First-principles data

| Formula | Symmetry | System | experimental value | Method | Remark | Result |
|---|---|---|---|---|---|---|
| Tl2HSCl | P4mm | - | - | DFT-HSE06 | - | mean electron mass 0.35 electron masses |
| cubic antiperovskite Sr3GeO | Pm-3m | - | - | DFT (LDA) | doubtful | lowest optical phonon at the zone centre (negative if imaginary) 67.16 cm⁻¹ |
| Nb2In | I4/mmm | - | - | PET-OMat-S (machine-learned potential) | - | bulk modulus 126 GPa |
| ZrAuGa | F-43m | +0.75% axial strain in the [001] direction | - | DFT-r2SCAN | - | density 9.654 g/cm³; mean distance to the nearest neighbour 2.714 Å; shortest distance from Au to its first shell of neighbours 2.714 Å; longest distance from Au to its first shell of neighbours 2.714 Å; mean transverse strain -0.274 % |
| vulcanite CuTe | - | (001)-plane biaxial strain: +4.5% | - | optPBE-vdW | without LO-TO splitting | top optical phonon 163 cm⁻¹ |
| V3B4 | Immm | +1% axial strain in the [100] direction | - | PET-OMat-S (machine-learned potential) | - | energy relative to the unstrained cell 1.516 meV/atom; uniaxial stress, positive in tension 5.679 GPa |
| BaSrFe2O6 | Fm-3m | - | - | DFT-r2SCAN | - | volume 12 Å³ per atom |
| body-centered tetragonal ZnO | - | +0.8% axial strain in the [001] direction | unstrained ZnO (zincite, P63mc): density = 5.68 g/cm³ (specific gravity) | DFT-r2SCAN | - | lattice constant a 5.508 Å; lattice constant c 3.278 Å; density 5.435 g/cm³; mean distance to the nearest neighbour 1.945 Å; shortest distance from Zn to its first shell of neighbours 1.945 Å; longest distance from Zn to its first shell of neighbours 2.013 Å |
| AgCu2Al2 | Cm | - | - | DFT-PBEsol | - | resistivity at 300 K 9 μΩ cm |
| CsKSe | R-3m | - | - | PET-OMat-S (machine-learned potential) | - | energy of formation -1.1 eV per atom |
| IrB | P63/mmc | - | - | DFT-HSE06 | - | computed band gap 0.0 eV |
| Mg2BrI3 | Pm | - | - | HSE06+D3 | without LO-TO splitting | top optical phonon 275 cm⁻¹ |
| NaGaS2 | I-42d | - | - | DFT-r2SCAN | - | mean electron mass 0.31 electron masses |
| SiTe2 | I-42d | +0.8% axial strain in the [001] direction | - | DFT-PBEsol | - | volume 32 Å³ per atom |
| Ba3Sc4O9 | R-3 | - | - | r²SCAN+D3(BJ) | doubtful: the cell's symmetry or starting geometry may have kept it from a lower structure | mean electronic relative permittivity 4.330 |
| V2InN | P6_3/mmc | - | - | DFT-PBEsol | - | lowest optical phonon at the zone centre (negative if imaginary) 68.34 cm⁻¹; resistivity from phonons at 300 K (in the basal plane) 27.28 μΩ cm; resistivity from phonons at 300 K (along c) 59.06 μΩ cm; electron-phonon coupling constant λ 0.491; electrons' mean free path at 300 K 3.409 nm |